compound, symmetry, system, theory, remark, result
InGaZnO4, P2/m, "vacancy of Zn next to a vacancy of Zn, with its cations ordered, in its lowest form at each charge", r²SCAN, the pair may not be bound; the supercell may bias an open shell's anisotropy; not checked against measurements, "lowest principal value of the force dipole tensor at defect charge q = -3, Fermi level at the top of the valence band (positive when it dilates the crystal) -11.0 eV; second-largest principal value of the elastic dipole tensor Pij at q = -3 with the Fermi level at the valence band edge (positive sign for expansion) 1.2 eV; largest eigenvalue of the defect force-dipole tensor at charge -3, with the Fermi level at the valence band edge (positive when the defect expands the lattice) 4.7 eV"
wurtzite AlN, P63mc, "Na on Al's site, in its lowest form at each charge", HSE06, not checked against measurements, "lowest principal value of the force dipole tensor at defect charge q = 0 (positive when it dilates the crystal) 12.3 eV; median of the three elastic dipole tensor eigenvalues for the defect with charge 0 (positive when the crystal tends to expand) 13.2 eV; elastic dipole tensor, max. principal value (q = 0, > 0 for expansion) 13.4 eV"
wurtzite GaN, P63mc, "As on N's site next to B on Ga's site, in its lowest form at each charge", DD-r2SCAN, not checked against measurements, "lowest principal value of the force dipole tensor at defect charge q = 0 (positive when it dilates the crystal) 3.3 eV; median of the three elastic dipole tensor eigenvalues for the defect with charge 0 (positive when the crystal tends to expand) 4.5 eV; elastic dipole tensor, max. principal value (q = 0, > 0 for expansion) 10.1 eV"
silicon, -, "Tc at a substitutional site, global-minimum configuration found for each charge state", DD-r2SCAN, -, "lowest principal value of the force dipole tensor at defect charge q = 0 (positive when it dilates the crystal) 0.3 eV; median of the three elastic dipole tensor eigenvalues for the defect with charge 0 (positive when the crystal tends to expand) 0.3 eV; elastic dipole tensor, max. principal value (q = 0, > 0 for expansion) 1.6 eV"
4H-silicon carbide, -, "vacancy-H pair (V_C–H_i), global-minimum configuration found for each charge state", DD-r2SCAN, not checked against measurements, "lowest principal value of the force dipole tensor at defect charge q = 0 (positive when it dilates the crystal) -12.6 eV; median of the three elastic dipole tensor eigenvalues for the defect with charge 0 (positive when the crystal tends to expand) 7.7 eV; elastic dipole tensor, max. principal value (q = 0, > 0 for expansion) 11.4 eV"
α-aluminum oxide, R-3c, "Y incorporated on the Al sublattice, global-minimum configuration found for each charge state", HSE06, the supercell may bias an open shell's anisotropy; not checked against measurements, "lowest principal value of the force dipole tensor at defect charge q = +1, Fermi level at the top of the valence band (positive when it dilates the crystal) 20.6 eV; second-largest principal value of the elastic dipole tensor Pij at q = +1 with the Fermi level at the valence band edge (positive sign for expansion) 22.0 eV; largest eigenvalue of the defect force-dipole tensor at charge +1, with the Fermi level at the valence band edge (positive when the defect expands the lattice) 26.1 eV"
baddeleyite-type hafnia, -, "N at an interstitial site, global-minimum configuration found for each charge state", HSE06, not checked against measurements, "lowest principal value of the force dipole tensor at defect charge q = +3, Fermi level at the top of the valence band (positive when it dilates the crystal) 5.9 eV; second-largest principal value of the elastic dipole tensor Pij at q = +3 with the Fermi level at the valence band edge (positive sign for expansion) 13.9 eV; largest eigenvalue of the defect force-dipole tensor at charge +3, with the Fermi level at the valence band edge (positive when the defect expands the lattice) 17.9 eV"
bixbyite In2O3, Ia-3, "interstitial O next to interstitial O, in its lowest form at each charge", HSEsol, the pair may not be bound; not checked against measurements, "lowest principal value of the force dipole tensor at defect charge q = +2, Fermi level at the top of the valence band (positive when it dilates the crystal) 15.1 eV; second-largest principal value of the elastic dipole tensor Pij at q = +2 with the Fermi level at the valence band edge (positive sign for expansion) 17.9 eV; largest eigenvalue of the defect force-dipole tensor at charge +2, with the Fermi level at the valence band edge (positive when the defect expands the lattice) 26.3 eV"
beta-silicon nitride, -, "C incorporated on the N sublattice, global-minimum configuration found for each charge state", DD-r2SCAN, the supercell may bias an open shell's anisotropy; not checked against measurements, "lowest principal value of the force dipole tensor at defect charge q = 0 (positive when it dilates the crystal) 1.2 eV; median of the three elastic dipole tensor eigenvalues for the defect with charge 0 (positive when the crystal tends to expand) 9.5 eV; elastic dipole tensor, max. principal value (q = 0, > 0 for expansion) 9.5 eV"
cubic diamond (carbon), -, "N-O pair (N_C–O_C), global-minimum configuration found for each charge state", HSE06, -, "lowest principal value of the force dipole tensor at defect charge q = 0 (positive when it dilates the crystal) -7.8 eV; median of the three elastic dipole tensor eigenvalues for the defect with charge 0 (positive when the crystal tends to expand) 14.0 eV; elastic dipole tensor, max. principal value (q = 0, > 0 for expansion) 26.1 eV"
rhodium metal, -, "Ag–vacancy pair (Ag_Rh–V_Rh), in the lowest-energy configuration along its migration path", RPBE, the same calculation in PBEsol missed its lab check, lowest principal elastic dipole moment (positive sign: defect expands the lattice) -3.0 eV; intermediate principal elastic dipole component (sign convention: positive = expansive) -1.4 eV; largest principal value of the elastic dipole tensor (positive for lattice expansion) -0.6 eV
monoclinic ZrO2, P21/c, "interstitial O, in its lowest form at each charge", HSE06, not checked against measurements, "lowest principal value of the force dipole tensor at defect charge q = 0 (positive when it dilates the crystal) 2.5 eV; median of the three elastic dipole tensor eigenvalues for the defect with charge 0 (positive when the crystal tends to expand) 4.3 eV; elastic dipole tensor, max. principal value (q = 0, > 0 for expansion) 5.8 eV"